Relaxed structures from a DFT study of CH3O adsorbed on Mo(321) precovered with 3.6 N(CH3)2 per nm²

They can include metastable forms and reference structures, such as a clean host or a free molecule. Learned potentials proposed many of the starting structures, and made any amorphous part.

A slab (C9H27Mo66N4O), relaxed in rev-vdW-DF2 with the first 30 atoms held:
107
Lattice="9.9571 0 0 -1.9914 11.1768 0 0 0 25" pbc="T T F"
Mo 0 0 6
Mo 7.966 1.863 6
Mo 5.974 3.726 6
Mo 3.983 5.588 6
Mo 1.991 7.451 6
Mo 0 9.314 6
Mo 2.987 0.532 6.841
Mo 0.996 2.395 6.841
Mo 8.961 4.258 6.841
Mo 6.97 6.121 6.841
Mo 4.978 7.983 6.841
Mo 2.987 9.846 6.841
Mo 5.974 1.065 7.683
Mo 3.983 2.927 7.683
Mo 1.991 4.79 7.683
Mo 0 6.653 7.683
Mo 7.966 8.516 7.683
Mo 5.974 10.379 7.683
Mo 8.961 1.597 8.525
Mo 6.97 3.46 8.525
Mo 4.978 5.322 8.525
Mo 2.987 7.185 8.525
Mo 0.996 9.048 8.525
Mo -0.996 10.911 8.525
Mo 3.983 0.266 9.366
Mo 1.991 2.129 9.366
Mo 0 3.992 9.366
Mo 7.966 5.854 9.366
Mo 5.974 7.717 9.366
Mo 3.983 9.58 9.366
Mo 6.979 0.81 10.222
Mo 4.994 2.671 10.225
Mo 3.01 4.537 10.208
Mo 1.017 6.408 10.216
Mo -0.98 8.256 10.231
Mo 6.991 10.114 10.213
Mo 0.033 1.297 11.052
Mo 7.991 3.176 11.057
Mo 6.015 5.033 11.07
Mo 4.022 6.904 11.071
Mo 2.034 8.765 11.067
Mo 0.038 10.622 11.069
Mo 0.993 3.739 11.797
Mo 4.969 0.036 11.889
Mo 2.979 1.891 11.878
Mo -0.983 5.605 11.9
Mo 6.972 7.473 11.89
Mo 4.982 9.344 11.873
Mo 7.948 0.492 12.73
Mo 5.931 2.33 12.821
Mo 3.973 4.215 12.772
Mo 1.988 6.069 12.755
Mo -0.002 7.948 12.789
Mo 7.946 9.772 12.809
Mo 0.996 1.121 13.435
Mo 8.957 2.964 13.422
Mo 5.006 6.707 13.445
Mo 0.999 10.447 13.449
Mo 6.959 4.848 13.467
Mo 3.021 8.607 13.457
Mo 1.981 3.45 14.281
Mo 0.016 5.227 14.255
Mo 6.046 9.056 14.38
Mo 3.966 10.872 14.403
Mo 3.94 1.579 14.465
Mo 7.951 7.087 14.464
O 5.471 10.48 15.842
H 9.381 0.125 15.95
H 0.87 7.683 15.903
H 8.062 1.31 15.97
N 2.986 2.83 16.041
H 4.482 4.33 15.972
N -0.644 6.203 16.01
H 1.495 9.967 16.043
N 4.828 0.446 16.083
H 5.219 6.577 16.064
N 6.838 7.965 16.085
C 8.362 0.311 16.329
H 1.597 1.332 16.608
H 7.886 4.741 16.587
C 0.43 6.995 16.639
H -1.573 9.309 16.633
H 6.057 2.077 16.659
C 3.709 3.959 16.66
C 5.77 7.22 16.772
C 2.106 10.538 16.762
H 3.02 4.796 16.892
C 2.097 2.212 17.038
C 8.716 5.318 17.021
H 1.233 6.329 17.011
C 5.505 1.242 17.113
C 7.581 8.719 17.099
H 5.051 7.922 17.238
H 2.817 9.835 17.242
H 8.372 0.305 17.433
H 1.319 2.924 17.375
H -0.489 4.601 17.409
H 0.056 7.576 17.502
H 1.44 10.939 17.548
H 4.186 3.651 17.609
H 6.183 6.572 17.569
H 6.907 9.397 17.65
H 6.209 0.612 17.683
H 4.775 1.647 17.834
H 8.026 8.033 17.84
H 2.665 1.898 17.935
H 8.338 5.896 17.886

A slab (C9H27Mo66N4O), relaxed in rev-vdW-DF2 with the first 30 atoms held:
107
Lattice="9.9571 0 0 -1.9914 11.1768 0 0 0 25" pbc="T T F"
Mo 0 0 6
Mo 7.966 1.863 6
Mo 5.974 3.726 6
Mo 3.983 5.588 6
Mo 1.991 7.451 6
Mo 0 9.314 6
Mo 2.987 0.532 6.841
Mo 0.996 2.395 6.841
Mo 8.961 4.258 6.841
Mo 6.97 6.121 6.841
Mo 4.978 7.983 6.841
Mo 2.987 9.846 6.841
Mo 5.974 1.065 7.683
Mo 3.983 2.927 7.683
Mo 1.991 4.79 7.683
Mo 0 6.653 7.683
Mo 7.966 8.516 7.683
Mo 5.974 10.379 7.683
Mo 8.961 1.597 8.525
Mo 6.97 3.46 8.525
Mo 4.978 5.322 8.525
Mo 2.987 7.185 8.525
Mo 0.996 9.048 8.525
Mo -0.996 10.911 8.525
Mo 3.983 0.266 9.366
Mo 1.991 2.129 9.366
Mo 0 3.992 9.366
Mo 7.966 5.854 9.366
Mo 5.974 7.717 9.366
Mo 3.983 9.58 9.366
Mo 6.984 0.803 10.223
Mo 5.004 2.669 10.21
Mo 3.001 4.536 10.214
Mo 1.009 6.393 10.224
Mo -0.973 8.262 10.209
Mo 6.98 10.131 10.226
Mo 6.011 5.035 11.049
Mo 0.026 1.321 11.05
Mo 8.015 3.166 11.067
Mo 4.012 6.899 11.056
Mo 2.029 8.773 11.076
Mo 0.032 10.623 11.078
Mo 2.988 1.863 11.831
Mo 6.971 7.465 11.814
Mo 4.977 0.032 11.908
Mo 1.007 3.744 11.909
Mo -0.995 5.616 11.88
Mo 4.984 9.335 11.91
Mo 7.937 9.789 12.735
Mo 7.949 0.503 12.813
Mo 5.983 2.373 12.781
Mo 3.987 4.198 12.756
Mo 1.979 6.091 12.789
Mo -0.01 7.935 12.796
Mo 6.989 4.857 13.431
Mo 4.982 6.699 13.43
Mo 1.022 1.143 13.486
Mo 8.988 2.993 13.473
Mo 2.965 8.582 13.461
Mo 1.018 10.377 13.504
Mo 4.024 1.602 14.305
Mo 2.019 3.45 14.273
Mo 7.963 7.162 14.308
Mo 5.961 8.951 14.273
Mo 4.039 10.942 14.449
Mo -0.016 5.301 14.476
O 2.088 0.213 15.164
H 6.673 2.651 15.724
H 2.764 6.054 15.892
H -1.324 10.081 15.91
N 5.258 1.1 15.999
N 1.359 4.472 16.006
N 5.105 9.809 16.028
N -1.121 6.331 16.074
H 8.497 0.197 16.286
H 7.402 4.791 16.342
H 0.333 7.857 16.299
H 3.638 8.291 16.279
C -0.568 10.797 16.279
C 6.032 2.242 16.518
H -0.009 2.966 16.618
C 2.375 5.339 16.631
H 2.106 10.701 16.796
H 0.928 0.41 16.871
H 5.359 3.048 16.873
C 7.908 5.572 16.928
C -0.416 7.321 16.901
C 4.396 8.828 16.869
H 0.151 10.262 16.919
C 5.999 10.601 16.882
C 0.809 3.573 17.033
H 3.224 4.732 17.004
C 4.534 0.478 17.116
H -1.127 8.057 17.326
H 5.103 8.081 17.281
H 6.664 1.931 17.372
H 1.595 2.89 17.416
H 7.135 6.238 17.357
H 6.765 9.954 17.353
H 3.722 1.133 17.489
H 1.952 5.892 17.49
H 3.897 9.322 17.724
H 5.435 11.089 17.7
H 8.445 5.092 17.769
H 0.09 6.827 17.752
H 0.425 4.148 17.897
H 5.218 0.287 17.963

A slab (C9H27Mo66N4O), relaxed in rev-vdW-DF2 with the first 30 atoms held:
107
Lattice="9.9571 0 0 -1.9914 11.1768 0 0 0 25" pbc="T T F"
Mo 0 0 6
Mo 7.966 1.863 6
Mo 5.974 3.726 6
Mo 3.983 5.588 6
Mo 1.991 7.451 6
Mo 0 9.314 6
Mo 2.987 0.532 6.841
Mo 0.996 2.395 6.841
Mo 8.961 4.258 6.841
Mo 6.97 6.121 6.841
Mo 4.978 7.983 6.841
Mo 2.987 9.846 6.841
Mo 5.974 1.065 7.683
Mo 3.983 2.927 7.683
Mo 1.991 4.79 7.683
Mo 0 6.653 7.683
Mo 7.966 8.516 7.683
Mo 5.974 10.379 7.683
Mo 8.961 1.597 8.525
Mo 6.97 3.46 8.525
Mo 4.978 5.322 8.525
Mo 2.987 7.185 8.525
Mo 0.996 9.048 8.525
Mo -0.996 10.911 8.525
Mo 3.983 0.266 9.366
Mo 1.991 2.129 9.366
Mo 0 3.992 9.366
Mo 7.966 5.854 9.366
Mo 5.974 7.717 9.366
Mo 3.983 9.58 9.366
Mo 6.98 0.805 10.219
Mo 4.99 2.675 10.222
Mo 3.013 4.543 10.209
Mo 1.018 6.41 10.22
Mo -0.976 8.256 10.227
Mo 6.987 10.115 10.221
Mo 0.028 1.294 11.05
Mo 7.989 3.167 11.052
Mo 6.012 5.042 11.074
Mo 4.026 6.907 11.078
Mo 2.038 8.768 11.076
Mo 0.041 10.616 11.064
Mo 0.996 3.739 11.797
Mo 4.964 0.038 11.889
Mo 2.97 1.895 11.856
Mo -0.979 5.598 11.887
Mo 6.975 7.477 11.896
Mo 4.976 9.344 11.877
Mo 7.923 0.48 12.774
Mo 5.934 2.341 12.781
Mo 3.978 4.212 12.776
Mo 2.004 6.079 12.759
Mo -0.003 7.937 12.8
Mo 7.949 9.784 12.794
Mo 0.986 1.106 13.417
Mo 8.944 2.957 13.414
Mo 6.963 4.842 13.451
Mo 5.021 6.731 13.477
Mo 3.022 8.602 13.469
Mo 1.017 10.463 13.46
Mo 1.954 3.452 14.265
Mo 0.009 5.2 14.251
Mo 3.896 1.592 14.447
Mo 8.025 7.102 14.445
Mo 6.058 9.029 14.418
Mo 3.997 10.924 14.428
O 5.242 10.217 15.943
N 5.163 0.913 16.023
N -0.769 5.997 16.042
N 7.29 8.296 16.032
N 2.685 2.604 16.063
H 5.571 3.015 16.065
H -0.651 8.993 16.051
H 1.402 0.927 16.24
H 7.003 2.01 16.168
H 8.12 10.269 16.227
H 7.634 4.577 16.34
H 0.836 7.373 16.26
H 3.845 4.363 16.367
C 5.955 2.075 16.497
C -1.622 9.231 16.515
H 8.541 0.498 16.662
H 6.077 6.712 16.729
H 1.691 10.742 16.704
C 1.732 1.792 16.836
C 3.203 3.672 16.935
C 8.482 5.017 16.886
C 0.249 6.668 16.866
C 5.844 10.906 17.029
C 4.548 0.119 17.099
H 0.838 2.386 17.11
C 6.518 7.647 17.105
H 9.161 4.193 17.184
H 0.947 5.923 17.295
H 2.369 4.256 17.37
H 5.687 8.28 17.462
H 3.256 10.549 17.514
H 7.07 0.217 17.642
H 5.919 2.159 17.598
H -1.516 9.175 17.613
H -0.212 7.211 17.714
H 6.386 10.202 17.672
H 2.186 1.42 17.774
H 3.785 3.253 17.779
H 8.106 5.487 17.814
H 4.205 0.767 17.923
H 7.166 7.411 17.966
